transition state of the gas-phase abstraction Ru(CH2CHCH2)2(cod) + OH → Ru(cyclo[CH2CH2CHCHCH2CHCHCH])(CH2CHCH2)2 + H2O, doublet path; cod: 1,5-cyclooctadiene by ωB97X-D3(BJ) -> absolute frequency of the imaginary mode 136 1/cm, Hirshfeld partial charge summed over the first reactant's atoms 0.05 e, sum of atomic spin populations over the first reactant 0.19
H2O attack on the Si–Si bond of the silicon model cluster SiH3–SiH3 in aqueous solution, 4 further explicit waters, in pure water, associative path by r²SCAN-D4/SMD//B3LYP-D4 (remark: this method missed its lab check; the change with temperature is unreliable) -> per-bond log10 TST rate (rate in s⁻¹) in water alone at T = 80 °C -6.2, per-bond log10 TST rate (rate in s⁻¹) in water alone at T = 160 °C -4.2
Ge4SeS3 in P-1, substitutional titanium on the germanium site (Ti_Ge), an ordered alloy, on the 2i site with 3 S neighbours at a mean 2.44 Å by r²SCAN+rVV10 -> Bader charge of the Ti atom in charge state +2 1.79 e, Bader charge of the Ti atom in charge state +1 1.63 e, Bader charge of the Ti atom in charge state 0 1.45 e, Bader charge of the Ti atom in charge state -2 1.38 e
Ir(111), with a quarter layer of O in fcc hollows (2×2), C atom (in C6H19N3Si; bonded to 3 H and N; one of 6 alike) of reacted SiH(NMe2)3 (rearranged), coverage 0.98 per nm² by PBEsol ΔSCF on r²SCAN+rVV10 geometries (remark: not checked against measurements; other products may be lower) -> work-function-corrected C 1s BE shift (adsorbate-free surface Φ added) relative to C coordinated to 3 H and one N in tris(dimethylamino)silane (TDMAS) vapor 0.15 eV
ferroelectric orthorhombic hafnium(IV) oxide, pair made of substitutional fluorine on the oxygen site and a hydrogen interstitial (F_O–H_i), charge -1, spin 1/2, on the O site with 3 Hf at a mean 2.10 Å, about C1 symmetry, nucleus: Hf with 1 H at 1.98 Å, 6 O at 2.07 to 2.58 Å and 1 F at 2.54 Å, with the most spin by DD-PBE0 on HSE06 geometries (remark: hardly checked against measurements for such a metal; this charge is never the stable one; the electron may be partly the host's own; the orbital term is left out, and may be large; the isotropic part lacks core polarization) -> isotropic hyperfine coupling constant of ¹⁷⁷Hf 42.3 MHz, axial part (A∥ − A_iso)/2 of the ¹⁷⁷Hf hyperfine tensor 6.32 MHz
theta-aluminum(III) oxide, pair made of substitutional fluorine on the oxygen site and substitutional nitrogen on the oxygen site (F_O–N_O), charge +1, spin 1/2, on the O site with 3 Al at a mean 1.83 Å and the O site with 3 Al at a mean 1.79 Å, about C1 symmetry, nucleus: Al with 3 O at 1.75 to 1.79 Å and 1 N at 1.84 Å, 1.84 Å from the atom with the most spin by DD-PBE0 on HSE06 geometries -> ²⁷Al nuclear quadrupole coupling constant (NQCC) 5.24 MHz, Voronoi spin population of the atom 0.003 electrons
a single Co adatom on Rh(111) under 3% of biaxial tension by transition-state theory on r²SCAN+rVV10 with PBEsol's prefactor (remark: not checked against measurements; the slab's magnetism may be an artefact; only a scale, as the barrier is under 3 kT) -> hopping rate per path in the easiest direction at 400 °C 2.3e+11 s⁻¹
CoSi (cobalt monosilicide) in P213, (100) cleavage, B20 structure, cut between atomic planes 1.28 Å apart, with Co and Si outermost on both sides by r²SCAN+rVV10 on r²SCAN geometries (remark: not checked against measurements; r2SCAN probably overstates the clean faces' magnetism) -> ideal work of separation to form two surfaces relaxed with (1×1) periodicity 4.69 J/m^2, ideal work of separation W_sep to create two unrelaxed surfaces 4.97 J/m^2, peak cohesive stress in unrelaxed cleavage, approximated by the stress at r2SCAN's peak-stress opening 36.6 GPa